* a-Ga-Zn-O (cation ratio Ga:Zn = 5:1), Zn atom (bonded to 4 O; 3.79 Å from the defect) at an O vacancy (charge +2; the missing O was bonded to 3 Ga; nearest metals Ga at 1.7 Å, Ga at 2.4 Å, Ga at 2.7 Å, Ga at 2.9 Å and Ga at 3.2 Å): LAK on r²SCAN geometries (remark: such values missed their lab check; a learned potential made the glass) quadrupole coupling C_Q of ⁶⁷Zn 18.1 MHz
* w-aluminum nitride, Hf-Mg pair (Hf_Al–Mg_Al), charge +1, spin 1/2, about Cs symmetry, nucleus: N with 4 Al at 1.89 to 1.90 Å, 2.89 Å from the atom with the most spin, mean of 2 alike: HSE06 isotropic ¹⁴N hyperfine coupling a 2.56 MHz, axial ¹⁴N hyperfine coupling b (A∥ = a + 2b) 3.33 MHz, quadrupole coupling eQVzz/h of ¹⁴N 0.40 MHz, field-gradient asymmetry η 0.25, net spin on the atom (in its Voronoi cell) 0.059 electrons, net s spin on the atom (in its PAW sphere) 0.002 electrons
* ZnInGaO4 (space group R3m), Si on Ga's site, ordered model, charge +1, no free-carrier scattering, 1e20 defects/cm³: HSE06 (partly with r²SCAN force constants) + T-matrix and Boltzmann transport (remark: the same calculation in r2SCAN missed its lab check on dopants that give free carriers; the real, disordered material conducts heat much less well) mean phonon-defect scattering rate from the mass change alone (1.5 THz) 0.17 ns⁻¹, mean phonon-defect scattering rate from the mass change alone (4 THz) 2.4 ns⁻¹
* the reaction Ir(CH2CHCHCH2)(Cp)* → Ir(cyclo[CCHCHCHCH])(CH2CHCHCH2)* + H* on Ir(211) precovered with 1.6 (Cp) per nm², 1.82 nm² cell: rev-vdW-DF2 (remark: this method missed its lab check on clean surfaces' barriers; the barrier may be too high, as the path starts above the reactants' lowest state) activation barrier from the adsorbed reactant 0.82 eV, energy of the transition state relative to the gas-phase reactant -2.98 eV, energy of the transition state less that on the clean surface, both relative to the gas 1.18 eV
* an O vacancy with added H near the interface of amorphous HfO2 on amorphous SiO2, 2.0 Å into the amorphous HfO2 from interface 1: TASK (remark: one site in one model; a metastable level in HSE06; the glass itself may hold the carrier; the same calculation in HSE06 missed its lab check) transition level above valence band of amorphous HfO2 (+1/0) 4.77 eV
* SiH(SiH3)(OH)-SiH3 + H2O2 + F⁻ in water, oxidation at the Si-Si bond (cluster model of silicon), 3 further explicit waters, etchant at 1 mol/L, its parts already together, multistep oxidation: ωB97M-V/SMD//B3LYP-D4 (remark: this method missed its lab check) Gibbs energy of the reactant complex relative to the separated reactants (25 °C) 7.0 kJ/mol, Gibbs energy of the first transition state relative to the separated reactants (Si-O forms and H transfer, 25 °C) 57.4 kJ/mol, Gibbs energy of the intermediate relative to the separated reactants (adduct, 25 °C) 39.7 kJ/mol, Gibbs energy of the second transition state relative to the separated reactants (Si-O forms, Si-Si breaks, O-O breaks and H transfer, 25 °C) 71.6 kJ/mol, Gibbs energy of the product complex relative to the separated reactants (25 °C) -513.2 kJ/mol
* amorphous multicomponent oxide with In, Ga and Zn cations in a mole ratio of 2:1:2, Zn atom (bonded to 4 O; 2.38 Å from the defect) at two interstitial H from a split H2 (charge 0; as one H on metal and a hydroxyl; the metals nearest to either H are In at 1.9 Å, Zn at 2.4 Å, Zn at 2.4 Å, Zn at 2.5 Å and Zn at 2.5 Å): r2SCAN (remark: such values missed their lab check; a learned potential made the glass) quadrupole coupling C_Q of ⁶⁷Zn 30.5 MHz, field-gradient asymmetry η 0.43
* Ag/Al(111) (single adatom, B step, triangular microfacet): transition-state theory on PBEsol with r²SCAN+rVV10's prefactor (remark: the same calculation in r2SCAN+rVV10 missed its lab check on barriers; only a scale, as the barrier is under 3 kT) rate per path of hopping on the terrace (25 °C) 1.8e+11 s⁻¹, rate per path of hopping on the terrace (100 °C) 2.7e+11 s⁻¹, rate per path of hopping on the terrace (250 °C) 4.3e+11 s⁻¹, rate per path of hopping on the terrace (400 °C) 5.7e+11 s⁻¹
* freestanding anatase (I41/amd) TiO2 (101) slab with 6 cation layers, 2×1 cell, bare, doped with 1 Y for Ti and 1 interstitial H per 39 Å² cell, dopants in the outermost cation layer: r²SCAN+rVV10 (remark: not checked against measurements; the k-mesh can miss a band edge) ionisation energy (face near the dopants) 6.17 eV, ionisation energy (far face) 7.67 eV, electron affinity (face near the dopants) 3.56 eV, electron affinity (far face) 5.07 eV, calculated band gap (counting any surface states) 2.6 eV
* monoclinic HfO2 (space group P21/c), Al on Hf's site next to W on Hf's site, charge -2, spin 3/2, about C1 symmetry, nucleus: Hf with 7 O at 2.03 to 2.27 Å, 3.12 Å from the atom with the most spin: r²SCAN on HSE06 geometries net spin on the atom (in its Voronoi cell) 0.011 electrons
* silicon-I, Zn-Cr pair (Zn_Si–Cr_i), charge -1, spin 5/2, about C3v symmetry, nucleus: Si with 4 Si at 2.32 to 2.41 Å and 1 Cr at 2.51 Å, 2.51 Å from the atom with the most spin, mean of 3 alike: DD-PBE0 on HSE06 geometries (remark: the isotropic part lacks core polarization) isotropic ²⁹Si hyperfine coupling a 8.50 MHz, axial ²⁹Si hyperfine coupling b (A∥ = a + 2b) 0.89 MHz
* iridium oxide (space group P42/mnm, tetragonal), one He atom captured by the Ir monovacancy, He next to 6 O, including the vacancy's formation, He taken from He gas, removed Ir referred to the pure element: r²SCAN+rVV10 on rescaled r²SCAN geometries (remark: not checked against measurements) solution energy (without zero-point energy) 5.00 eV, solution energy (with zero-point energy from r2SCAN) 5.10 eV
* Cu2O(111) (clean surface), C atom (in C8H21N2Si; bonded to N and 3 C; one of 2 alike) of reacted SiH2(NHtBu)2 (split into C8H21N2Si (on Cu and O) and OH (with O from the slab, with no bond to the surface)), coverage 0.81 per nm²: r²SCAN ΔSCF on r²SCAN+rVV10 geometries (remark: not checked against measurements; another termination may be more stable; the surface is metastable, as it has a lower form; includes a rearrangement of the slab; other products may be lower) core-level C 1s binding-energy shift (relative to C bonded to N and 3 C in gaseous SiH2(NHtBu)2) 0.20 eV, initial-state part of the C 1s shift (relative to C bonded to N and 3 C in gaseous SiH2(NHtBu)2) 1.59 eV, final-state (screening) part of the C 1s shift (relative to C bonded to N and 3 C in gaseous SiH2(NHtBu)2) -1.39 eV
* HCO adsorbed on Mo(321) with an Cl precoverage of 7.2 nm⁻², 1.11 nm² cell: rev-vdW-DF2 shortest bond from adsorbate C to surface Mo 2.13 Å, shortest bond from adsorbate O to surface Mo 2.09 Å, C-H bond length within the adsorbate 1.10 Å, C-O bond length within the adsorbate 1.42 Å
* (101) surface of α-cristobalite SiO2 with 4.9 F/nm², ligand transfer F* + SiF2Cl2 → Cl* + SiF3Cl, which hands Cl to a top Si atom (originally bonded to 3 O and 1 F), 1.63 nm² cell: RPBE//r²SCAN+rVV10 (remark: r2SCAN+rVV10 missed its lab check on barriers) activation barrier (from the adsorbed state) 2.23 eV, transition-state energy (relative to the separated reactants) 2.43 eV, reverse barrier (from the adsorbed products) 2.24 eV, overall barrier (largest rise from any state to a later one, desorption included) 2.43 eV
* amorphous In2O3, O atom (bonded to 3 In; 3.92 Å from the defect) at an O vacancy (charge 0; the missing O was bonded to 4 In; nearest metals In at 2.0 Å, In at 2.2 Å, In at 2.5 Å, In at 2.5 Å and In at 3.4 Å): LAK on r²SCAN geometries (remark: such values missed their lab check; a learned potential made the glass; it may ionize in a larger cell) quadrupole coupling C_Q of ¹⁷O 4.54 MHz